Simulation summary

rhombohedral PdPt3Se8 (#166) / TM (remark: doubtful: it includes the strain energy of another functional's geometry) / formation energy: -0.33 eV per atom
Zr5N2 (P-1), Ti substituting for Zr (site 2 of 3), 1 in 20 / r2SCAN / density of states within about 0.4 eV of the Fermi level: 0.633 states/eV per atom
(100)-oriented tetragonal FeIrPt6 surface (#139), 9.6-Å-thick slab / HISS / density of states within about 0.2 eV of the Fermi level: 0.436 states/eV per atom / spin polarisation near the Fermi level: -17.20 % / largest spin moment on one atom: 3.851 μB
(110)-oriented tetragonal Nb8W surface (#139), 6.9-Å-thick slab / r2SCAN+SOC / work function: 4.65 eV
(10-11)-oriented rhombohedral Co2Sn4Zn surface (#166), 7.2-Å-thick slab / BLYP / density of states within about 0.2 eV of the Fermi level: 0.723 states/eV per atom
CoPt5Ni4 (P4/mmm), (110) surface, 3.8 Å film / HSE06 / net magnetic moment: 0.88 μB per atom
(0001)-oriented hexagonal MnNi3 surface (#194), 4.0-Å-thick slab / HSE06 (remark: doubtful) / density of states within about 0.2 eV of the Fermi level: 0.180 states/eV per atom / spin polarisation near the Fermi level: 18.37 %
rhombohedral Al2Mo3Ti3 (#155) / EAM (force field) / shear modulus (Hill average): 57.33 GPa / Young's modulus (Hill average): 152.0 GPa / elastic constant C11: 208.8 GPa / elastic constant C12: 95.20 GPa / elastic constant C13: 121.8 GPa / elastic constant C33: 218.4 GPa